DFT results

According to HISS, a chlorine-for-sulfur substitution ($\mathrm{Cl_{S}}$) in 2H-MoS$_{2}$ (net magnetization 0 μB (q = +1), 1 μB (q = 0)) (remark: such values missed their lab check) has a relaxation energy (charge +1, from the geometry of charge 0) of 0.33 eV, a Huang Rhys factor (charge +1, from the geometry of charge 0) of 10, an effective phonon energy (charge +1, along the +1/0 configuration coordinate) of 32 meV, a relaxation energy (charge 0, from the geometry of charge +1) of 0.13 eV, a Huang Rhys factor (charge 0, from the geometry of charge +1) of 6.5 and an effective phonon energy (charge 0, along the +1/0 configuration coordinate) of 19 meV.

At the hybrid DFT (HSE06) level, arsenic at a substitutional site neighboring a nickel interstitial defect ($\mathrm{As_{Si}}$–$\mathrm{Ni_{i}}$) in Si (net magnetization 0 μB (q = +1), 1 μB (q = 0)) (remark: the pair isn't bound at some charges; depends on the cell's size; such values missed their lab check) shows a relaxation energy (charge +1, from the geometry of charge 0) of 0.01 eV, a Huang Rhys factor (charge +1, from the geometry of charge 0) of 0.56, an effective phonon energy (charge +1, along the +1/0 configuration coordinate) of 20 meV, a relaxation energy (charge 0, from the geometry of charge +1) of 0.01 eV, a Huang Rhys factor (charge 0, from the geometry of charge +1) of 0.53 and an effective phonon energy (charge 0, along the +1/0 configuration coordinate) of 20 meV.

At the HISS level, Si on Hf's site in HfSiO4 (space group I41/amd) (net spin 2 μB at charge +2 and 1 μB at charge +1) (remark: the same atoms are lower as another defect; such values missed their lab check) shows a relaxation energy (charge +2, from the geometry of charge +1) of 1.21 eV, a Huang Rhys factor (charge +2, from the geometry of charge +1) of 31, an effective phonon energy (charge +2, along the +2/+1 configuration coordinate) of 33 meV, a relaxation energy (charge +1, from the geometry of charge +2) of 1.52 eV, a Huang Rhys factor (charge +1, from the geometry of charge +2) of 35 and an effective phonon energy (charge +1, along the +2/+1 configuration coordinate) of 38 meV.

According to hybrid DFT (HSE06), a vanadium-for-silicon substitution neighboring a hydrogen interstitial defect in 4H-SiC (quasi-cubic Si site, spin moment 1 μB in charge state +1 and 2 μB in charge state 0) (remark: such values missed their lab check) has a relaxation energy (charge +1, from the geometry of charge 0) of 0.50 eV, a Huang Rhys factor (charge +1, from the geometry of charge 0) of 14, an effective phonon energy (charge +1, along the +1/0 configuration coordinate) of 32 meV, a relaxation energy (charge 0, from the geometry of charge +1) of 0.53 eV, a Huang Rhys factor (charge 0, from the geometry of charge +1) of 16 and an effective phonon energy (charge 0, along the +1/0 configuration coordinate) of 29 meV.

According to DFT (r2SCAN), an oxygen-for-nitrogen substitution neighboring a hydrogen interstitial defect ($\mathrm{O_{N}}$–$\mathrm{H_{i}}$) in GaN (spin state with total moment 1 μB for defect charge +1 and 0 μB for defect charge 0, metastable form of the defect at charge 0) (remark: one charge is never the lowest (negative U); the pair isn't bound at some charges; one charge would lose its carrier to a band; from an extrapolated curve; such values missed their lab check) has a relaxation energy (charge 0, from the geometry of charge +1) of 0.46 eV and a Huang Rhys factor (charge 0, from the geometry of charge +1) of 13.

According to HISS, arsenic at a substitutional site neighboring carbon at a substitutional site ($\mathrm{As_{Ge}}$–$\mathrm{C_{Ge}}$) in Ge (net magnetization 1 μB (q = 0), 0 μB (q = -1)) (remark: the pair isn't bound at some charges; such values missed their lab check) has a relaxation energy (charge 0, from the geometry of charge -1) of 0.16 eV, a Huang Rhys factor (charge 0, from the geometry of charge -1) of 6.8, an effective phonon energy (charge 0, along the 0/-1 configuration coordinate) of 24 meV, a relaxation energy (charge -1, from the geometry of charge 0) of 0.15 eV, a Huang Rhys factor (charge -1, from the geometry of charge 0) of 6.3 and an effective phonon energy (charge -1, along the 0/-1 configuration coordinate) of 25 meV.

According to HISS, interstitial Fe in alpha-Al2O3 (space group R-3c) (net spin 2 μB at charge +4 and 1 μB at charge +3) (remark: an unsure charge correction; such values missed their lab check) has a relaxation energy (charge +4, from the geometry of charge +3) of 1.05 eV, a Huang Rhys factor (charge +4, from the geometry of charge +3) of 13, an effective phonon energy (charge +4, along the +4/+3 configuration coordinate) of 74 meV, a relaxation energy (charge +3, from the geometry of charge +4) of 1.09 eV, a Huang Rhys factor (charge +3, from the geometry of charge +4) of 13 and an effective phonon energy (charge +3, along the +4/+3 configuration coordinate) of 76 meV.

At the DFT (r2SCAN) level, an osmium-for-tin substitution ($\mathrm{Os_{Sn}}$) in rutile SnO$_{2}$ (spin state with total moment 2 μB for defect charge +2 and 3 μB for defect charge +1, metastable form of the defect at charge +2) (remark: a lower electronic state was found; such values missed their lab check) shows a relaxation energy (charge +2, from the geometry of charge +1) of 0.67 eV, a Huang Rhys factor (charge +2, from the geometry of charge +1) of 12, an effective phonon energy (charge +2, along the +2/+1 configuration coordinate) of 45 meV, a relaxation energy (charge +1, from the geometry of charge +2) of 0.72 eV, a Huang Rhys factor (charge +1, from the geometry of charge +2) of 13 and an effective phonon energy (charge +1, along the +2/+1 configuration coordinate) of 47 meV.

At the DFT (r2SCAN) level, a carbon-for-silicon substitution neighboring an oxygen-site vacancy ($\mathrm{C_{Si}}$–$\mathrm{V_{O}}$) in alpha-quartz SiO$_{2}$ (spin state with total moment 1 μB for defect charge +1 and 0 μB for defect charge 0, metastable form of the defect at charge +1) (remark: one charge is never the lowest (negative U); such values missed their lab check) shows a relaxation energy (charge 0, from the geometry of charge +1) of 2.97 eV.

According to HISS, a hydrogen interstitial defect neighboring a hydrogen interstitial defect ($\mathrm{H_{i}}$–$\mathrm{H_{i}}$) in β-Si$_{3}$N$_{4}$ (space group P6$_{3}$/m, no. 176) (spin state with total moment 1 μB for defect charge -1 and 0 μB for defect charge -2, metastable form of the defect at charge -1) (remark: one charge is never the lowest (negative U); the pair isn't bound at some charges; such values missed their lab check) has a relaxation energy (charge -1, from the geometry of charge -2) of 1.18 eV, a Huang Rhys factor (charge -1, from the geometry of charge -2) of 16, an effective phonon energy (charge -1, along the -1/-2 configuration coordinate) of 69 meV, a relaxation energy (charge -2, from the geometry of charge -1) of 1.91 eV, a Huang Rhys factor (charge -2, from the geometry of charge -1) of 22 and an effective phonon energy (charge -2, along the -1/-2 configuration coordinate) of 84 meV.

At the HISS level, a chromium-for-lanthanum substitution ($\mathrm{Cr_{La}}$) in hexagonal La$_{2}$O$_{3}$ (space group P$\bar{3}$m1, no. 164) (net magnetization 5 μB (q = -2), 4 μB (q = -3)) (remark: one charge is never the lowest (negative U); the spin is unsure; it has rearranged away from the named sites; such values missed their lab check) shows a relaxation energy (charge -2, from the geometry of charge -3) of 0.95 eV, a Huang Rhys factor (charge -2, from the geometry of charge -3) of 52, an effective phonon energy (charge -2, along the -2/-3 configuration coordinate) of 14 meV and an effective phonon energy (charge -3, along the -2/-3 configuration coordinate) of 15 meV.

According to HISS, a gold-for-gallium substitution ($\mathrm{Au_{Ga}}$) in β-Ga$_{2}$O$_{3}$ (6-fold O-coordinated Ga site, mean distance 2.00 Å, total magnetic moment 1 μB for q = -1 and 0 μB for q = -2) (remark: it has rearranged away from the named sites; such values missed their lab check) has a relaxation energy (charge -1, from the geometry of charge -2) of 1.86 eV and a relaxation energy (charge -2, from the geometry of charge -1) of 2.02 eV.